DFT results

compound, symmetry, method, calculated absorption onset relative to the band gap [eV], direct absorption onset at α = 10 μm⁻¹ [eV], direct absorption coefficient at 589 nm [per μm], ideal solar cell efficiency for a 0.5 μm thick absorber with direct absorption only [%]
C₆H₄S₄, P2₁/c, r2SCAN+rVV10 shifted to the HSE06 gap, 0.23, 3.01, 0.00, 13.3
La₂NP, P2/c, r2SCAN shifted to the HSE06 gap, 0.05, 1.73, 19, 26.5